Calculated properties

We ran optB88-vdW on rev-vdW-DF2 geometries on an ordered monolayer of the phosphonic acid C11H26NO3P (R-PO(OH)2 → RPO3H* + ½ H2, R = 11-aminoundecyl) on bare TiN(100) (3.74 molecules per nm², 1 per cell) (remark: not checked against measurements) and found that its grafting energy per molecule from the vapour onto the ungrafted surface (favourable when negative) is -4.60 eV.